Simulation summary

At the r2SCAN+U+rVV10 level, monoclinic FeCl2·2H2O (C2/m, #12) shows a hydrostatic pressure coefficient of the energy gap of -37.5 meV/GPa, a computed dE_g/d ln V of 0.96 eV, a computed direct-gap volume deformation potential a_V of 0.99 eV, a d ln M/d ln V of 0.01 and a bulk modulus of 25.6 GPa.
According to r2SCAN, tetragonal Al2 Ni4 Sc1 Ti1 (P4/mmm, #123) (remark: metallic, and in good metals electrons carry most of the heat) has a carrier thermal conductivity at 300 K according to the Wiedemann–Franz law of 27 W/(m·K), a bulk/shear modulus ratio of 2.21, a longitudinal wave speed c_L of 6.48 km s⁻¹, a transverse speed of sound of 3.44 km s⁻¹, a mean sound velocity v_m of 3.85 km s⁻¹, a Debye temperature of 487 K and a minimum lattice contribution to the thermal conductivity of 1.3 W/(m·K).
At the r2SCAN+rVV10 level, monoclinic Ba1 Ge1 S4 Sr1 (P21/m, #11) shows a m_h* (∥ b) of 0.30 mₑ, a hole effective mass at 11 degrees from the direction perpendicular to the bc plane of 3.8 mₑ and a hole effective mass at 11° from the c axis of 7.7 mₑ.
According to r2SCAN+rVV10, rhombohedral Cu3 Se1 Te3 Ti1 (R3m, #160) has an electric field gradient asymmetry η at the tellurium nucleus of 0.36, a Se-site V_zz of -12.1 ×10²¹ V/m² and an electric field gradient asymmetry η at the selenium nucleus of 0.00.
At the HSE06 level, orthorhombic Ba1 Cd1 F4 (Cmc21, #36) shows a computed lowest direct bandgap of 6.30 eV and a computed E_g (with SOC) of 5.94 eV.
At the r2SCAN+rVV10 level, trigonal ordered Cs0.5Na0.5BCl4 (P-3, #147) shows a formation energy per atom of -1.57 eV/atom.
At the r2SCAN level, monoclinic Al2 Ge1 La8 (C2/m, #12) shows an Al-site V_zz of -1.26 ×10²¹ V/m², an electric field gradient asymmetry η at the aluminum nucleus of 0.27, an abs(C_Q) for Al of 4.48 MHz, a highest-frequency Al NQR line of 1.33 MHz, a Ge-site V_zz of 3.51 ×10²¹ V/m² and an electric field gradient asymmetry η at the germanium nucleus of 0.28.
According to r2SCAN, Ga4Sn (I4/mmm) has a Ga 4s projected DOS at the Fermi level (states/eV per Ga atom) of 0.083, a Ga 4p projected DOS at the Fermi level (states/eV per Ga atom) of 0.22, a Sn 5s projected DOS at the Fermi level (states/eV per Sn atom) of 0.057 and a Sn 5p projected DOS at the Fermi level (states/eV per Sn atom) of 0.51.
According to r2SCAN, monoclinic Cu1 Ni3 (C2/m, #12) has an ε_2 at 0.5 eV excluding the intraband (Drude) term of 78, an ε_2 at 0.75 eV excluding the intraband (Drude) term of 55, an ε_2 at 1 eV excluding the intraband (Drude) term of 36, an ε_2 at 1.25 eV excluding the intraband (Drude) term of 31, an ε_2 at 1.5 eV excluding the intraband (Drude) term of 24 and an ε_2 at 2 eV excluding the intraband (Drude) term of 17.
According to r2SCAN shifted to the HSE06 gap, Ag2In2GeO6 (C2/m) has a n (λ = 589 nm, E at 17° to c) of 2.01, a n(589 nm) at 10° from the a axis of 2.04 and a refractive index n_b at 589 nm of 2.06.
According to r2SCAN, orthorhombic Al2 Ca3 Si2 (Immm, #71) has a Ca 3d projected DOS at the Fermi level (states/eV per Ca atom) of 0.27, an Al 3p projected DOS at the Fermi level (states/eV per Al atom) of 0.22 and a Si 3p projected DOS at the Fermi level (states/eV per Si atom) of 0.13.
According to r2SCAN, La6GaSn2 (P-62m) has a plasma frequency ω_p of 1.53 eV, a root-mean-square Fermi velocity of 2.13 ×10⁵ m/s, a product of electrical resistivity ρ and carrier mean free path λ of 49.2 ×10⁻¹⁶ Ω m², a min. plasma freq. of 1.31 eV, a maximum plasma frequency of 1.90 eV and a product of resistivity and electron mean free path along the most favourable axis of 32.3 ×10⁻¹⁶ Ω m².
At the r2SCAN level, orthorhombic Al1 Ge1 Zr1 (Cmcm, #63) shows an ε_2 at 0.5 eV excluding the intraband (Drude) term of 35, an ε_2 at 0.75 eV excluding the intraband (Drude) term of 20, an ε_2 at 1 eV excluding the intraband (Drude) term of 18, an ε_2 at 1.25 eV excluding the intraband (Drude) term of 20, an ε_2 at 1.5 eV excluding the intraband (Drude) term of 21 and an ε_2 at 2 eV excluding the intraband (Drude) term of 22.
At the r2SCAN shifted to the HSE06 gap level, monoclinic Ac1 K2 Np1 O6 (P21/c, #14) shows a long-wavelength index of refraction of 1.97, an optical dielectric constant of 3.88, a real refractive index (589 nm) of 2.03, a long-wavelength refractive-index anisotropy of 0.003, a birefringence at 589 nm of 0.002 and an Abbe no. of 21.
At the r2SCAN+U level, triclinic F6 Fr1 Np1 (P-1, #2) shows a Np 6d orbital occupancy per atom of 1.3, an occupied Np 6d band center relative to the valence band maximum of -4.20 eV, a Np 5f orbital occupancy per atom of 3.4, an occupied Np 5f band center relative to the valence band maximum of -1.81 eV, a F 2p orbital occupancy per atom of 5.4 and an occupied F 2p band center relative to the valence band maximum of -3.28 eV.
At the r2SCAN+rVV10 level, monoclinic Br3 Nb1 Se1 (P2/c, #13) shows a Nb 4d orbital occupancy per atom of 3.9, a Se 4p orbital occupancy per atom of 4.0, an occupied Se 4p band center relative to the valence band maximum of -3.47 eV, a Br 4p orbital occupancy per atom of 5.3 and an occupied Br 4p band center relative to the valence band maximum of -2.95 eV.
According to r2SCAN+rVV10, In3AsTeSe2 (Cm) has an elastic stiffness constant C11 of 67.1 GPa, an elastic stiffness constant C12 of 13.5 GPa, an elastic stiffness constant C13 of 18.9 GPa, an elastic stiffness constant C22 of 69.3 GPa, an elastic stiffness constant C23 of 19.3 GPa and an elastic stiffness constant C33 of 48.6 GPa.
According to r2SCAN+rVV10, cubic ordered AlSb0.75As0.25 (P-43m, #215) has a VB1–VB2 splitting of 0.00 eV.
According to r2SCAN, tetragonal B2 V2 Zr1 (I4/mmm, #139) has an ε_2 at 3 eV excluding the intraband (Drude) term of 19 and an ε_2 at 5 eV excluding the intraband (Drude) term of 10.
According to r2SCAN+rVV10, monoclinic Ac1 Bi2 Cs3 Se6 (C2/m, #12) has a Bader partial charge averaged over Cs sites of 0.77 e, a Bader partial charge averaged over Bi sites of 1.19 e, a Bader partial charge averaged over Ac sites of 2.00 e and a Bader partial charge averaged over Se sites of -1.11 e.
At the r2SCAN level, orthorhombic Ir2 Si1 (Pnma, #62) shows an Ir 5d projected DOS at the Fermi level (states/eV per Ir atom) of 0.58 and a Si 3p projected DOS at the Fermi level (states/eV per Si atom) of 0.078.
According to r2SCAN, trigonal ordered Ba0.5Ca0.5ZnSi (P-3m1, #164) has a reflectivity at 450 nm of 36 %, a reflectivity at 550 nm of 48 %, a reflectivity at 633 nm of 47 % and a reflectivity at 650 nm of 48 %.
At the r2SCAN+rVV10 shifted to the HSE06 gap level, hexagonal antiperovskite Ba3BiN shows a long-wavelength index of refraction of 3.04, an optical dielectric constant of 9.21, a real refractive index (589 nm) of 3.82, a long-wavelength refractive-index anisotropy of 0.094, a birefringence at 589 nm of 0.061 and a direct-transition absorption onset at α = 1 × 10⁴ cm⁻¹ of 1.60 eV.
At the r2SCAN+U level, CuOsF6 (P-31c) shows a Bader partial charge averaged over Cu sites of 1.06 e, a Bader partial charge averaged over Os sites of 2.66 e and a Bader partial charge averaged over F sites of -0.62 e.